When PdNiMnO6 (space group P312, No. 149) is calculated with r²SCAN+rVV10, the heat of formation is -1.11 eV atom⁻¹.
When Ga4PAsSb2 (space group Pmm2, No. 25) is calculated with vdW-DF3-opt2, the heat of formation is -0.19 eV atom⁻¹.
When ZnRuY (space group P-6m2, No. 187) is calculated with GGA-PBEsol, the heat of formation is -0.22 eV atom⁻¹.
When ullmannite-type IrSbSe is calculated with GGA-PBEsol, the heat of formation is -0.48 eV atom⁻¹.
When AlGa2ScN4 (space group R-3m, No. 166) is calculated with GGA-PBEsol, the heat of formation is -0.91 eV atom⁻¹.
When InCuTi (space group P63/mmc, No. 194) is calculated with DFT-LDA, the heat of formation is -0.17 eV atom⁻¹.
When CaMgScWO6 (space group Cm) is calculated with DFT-LDA, the heat of formation is -3.11 eV atom⁻¹.
We ran r²SCAN on Au3RbTe2 (space group P-3m1, No. 164) and found that its heat of formation is -0.41 eV atom⁻¹.
We ran DFT-LDA on indium trichloride (space group C2/m, No. 12) (remark: doubtful: it includes the strain energy of another functional's geometry) and found that its heat of formation is -1.30 eV atom⁻¹. When it is measured, the formation enthalpy is -128.4 kcal/mol (298 K).
When SnAuNi2 (space group Fm-3m, No. 225) is calculated with r²SCAN, the heat of formation is -0.07 eV atom⁻¹.
When Ca3SrS4 (space group P4/mmm, No. 123) is calculated with PET-OMAD-S (machine-learned potential), the heat of formation is -2.20 eV atom⁻¹.
When V3NbC4 (space group Pmmm, No. 47) is calculated with vdW-DF2, the heat of formation is -0.45 eV atom⁻¹.
When In2WPO8 (space group Cmmm, No. 65) is calculated with r²SCAN, the heat of formation is -1.89 eV atom⁻¹.
We ran r²SCAN on CuPSe (space group Pnma, No. 62) and found that its heat of formation is -0.19 eV atom⁻¹.
When NbZrHfN3 (space group P63mc, No. 186) is calculated with LAK (remark: doubtful: it includes the strain energy of another functional's geometry), the heat of formation is -1.54 eV atom⁻¹.
When Al3GaAs2Sb2 (space group P3m1, No. 156) is calculated with DFT-LDA, the heat of formation is -0.24 eV atom⁻¹.